Compound  Symmetry  System  Method  Remark  Result
Al  Fm-3m  dilute Ir solute  r2SCAN meta-GGA  it replaces Al  impurity solution energy relative to its pure element -2.07 eV; solution energy E_sol at solute saturation 0.95 eV; volume change ΔV -7.6 Å³ per solute atom; E_bind of the solute with its most strongly bound neighboring vacancy 0.06 eV
LuNaO8Pd6  Pm-3  dilute solid solution of silver  r2SCAN meta-GGA  it replaces Lu; with a chemical potential of -8.29 eV for the replaced atom  impurity solution energy relative to its pure element 0.28 eV
B3Ru2  P63/mmc  dilute solid solution of copper  r2SCAN meta-GGA  it replaces Ru; with a chemical potential of -0.76 eV for the replaced atom  impurity solution energy relative to its pure element 2.08 eV
4H hexagonal Ag  -  dilute solid solution of copper  r2SCAN meta-GGA  it replaces Ag  impurity solution energy relative to its pure element 0.43 eV; solution energy E_sol at solute saturation 0.43 eV; volume change ΔV -5.3 Å³ per solute atom
AgMgY  P-62m  dilute solid solution of bismuth  r2SCAN meta-GGA  it replaces Ag; with a chemical potential of -0.63 eV for the replaced atom  impurity solution energy relative to its pure element -2.09 eV
GaN2Ti3  P63/mmc  dilute solid solution of rhodium  r2SCAN meta-GGA  it replaces Ga; with a chemical potential of -0.75 eV for the replaced atom  impurity solution energy relative to its pure element -0.43 eV
BCr2  Fddd  dilute solid solution of manganese  r2SCAN meta-GGA  it replaces Cr; with a chemical potential of 0.0 eV for the replaced atom  impurity solution energy relative to its pure element -0.05 eV
CaAg2Ge2  I4/mmm  dilute Sb solute  r2SCAN meta-GGA  it replaces Ge; with a chemical potential of -0.09 eV for the replaced atom  impurity solution energy relative to its pure element -0.28 eV
α-Zr  P63/mmc  dilute solid solution of platinum  r2SCAN meta-GGA  it replaces Zr  impurity solution energy relative to its pure element -1.28 eV; solution energy E_sol at solute saturation 1.24 eV; volume change ΔV -14.0 Å³ per solute atom; E_bind of the solute with its most strongly bound neighboring vacancy 0.26 eV
Cu2HgS4Sn  I-42m  dilute solid solution of palladium  r2SCAN meta-GGA  it replaces Hg; with a chemical potential of 0.0 eV for the replaced atom  impurity solution energy relative to its pure element 0.56 eV
In2PdYb  Cmcm  dilute solid solution of arsenic  r2SCAN meta-GGA  it replaces In; with a chemical potential of -0.42 eV for the replaced atom  impurity solution energy relative to its pure element -0.39 eV
N4TaTi3  Pm-3m  dilute solid solution of silicon  r2SCAN meta-GGA  it replaces Ta; with a chemical potential of -1.56 eV for the replaced atom  impurity solution energy relative to its pure element 0.87 eV
alpha-Ta2C  P-3m1  dilute Pt solute  r2SCAN meta-GGA  it replaces Ta; with a chemical potential of -0.64 eV for the replaced atom  impurity solution energy relative to its pure element 1.69 eV
FeB-type TiSi  Pnma  dilute Ta solute  r2SCAN meta-GGA  it replaces Ti; with a chemical potential of -1.54 eV for the replaced atom  impurity solution energy relative to its pure element -1.07 eV
Ni3PdSi4  P21/m  dilute solid solution of ruthenium  r2SCAN meta-GGA  it replaces Pd; with a chemical potential of -0.99 eV for the replaced atom  impurity solution energy relative to its pure element -1.42 eV
NiRhP  P4/nmm  dilute Cu solute  r2SCAN meta-GGA  it replaces Rh; with a chemical potential of -1.05 eV for the replaced atom  impurity solution energy relative to its pure element 0.44 eV